Computed values

| Formula | System | Theory | Remark | Stable charge state at the VBM of Si0.75Ge0.25 [e] | Charge state with the lowest formation energy for E_F at the CBM of Si0.75Ge0.25 [e] |
|---|---|---|---|---|---|
| a Si vacancy near the interface of HfO2/SiO2 on Si0.75Ge0.25(001) strained to Si | 1.7 Å into the Si0.75Ge0.25 from interface 1, the upper (001) face of Si0.75Ge0.25 against SiO2, at a site bonded to 1 Ge + 3 Si | TASK | one site in one model; shallow levels aren't counted; a nearby site is lower; a lower state of another sort isn't counted; includes a wider rearrangement of the stack | 0.00 | -2 |
| interstitial H near the interface of pseudomorphic Si on Si0.75Ge0.25(001) | 2.7 Å into the Si0.75Ge0.25 from interface 1, 2 Si neighbours at charge +1, 1 Si at charge -1 | r²SCAN | one site in one model; shallow levels aren't counted | 1 | -1 |
| Ge vacancy near the SiO2/Si0.75Ge0.25(001) interface (Si0.75Ge0.25 strained to Si) | 6.1 Å into Si0.75Ge0.25 from interface 2, local environment 1 Ge + 3 Si | HSE06 | one site in one model; shallow levels aren't counted; a nearby site is lower; a lower state of another sort isn't counted | 0.00 | -2 |